1. gaseous [Y(OEt)3]2: PBE0-D3(BJ) molecular dipole 0.03 D, HOMO energy, E_HOMO -6.99 eV, theoretical HOMO/LUMO gap, ΔEH-L 6.40 eV, ZPE 1099.4 kJ/mol, molar entropy under standard conditions of pressure, 298 K 848 J/(mol K), harmonic frequency of the strongest IR band 1200 cm-1
2. In-Ga-Zn oxide (amorphous, 10:1:1 metal atomic ratio), O atom (neighbours In at 2.11 Å (which has 6 O), In at 2.13 Å (4 O), In at 2.18 Å (6 O), In at 2.26 Å (5 O); 2.7 Å from the defect) at an O vacancy holding two H (charge 0; as two H on metals; the missing O was bonded to 4 In; nearest metals In at 2.1 Å, In at 2.2 Å, In at 2.3 Å, In at 2.3 Å and In at 3.4 Å): LAK on r2SCAN geometries (remark: such values missed their lab check; a learned potential made the glass) oxygen-17 quadrupolar coupling C_Q -1.74 MHz, electric-field-gradient (EFG) asymmetry η 0.17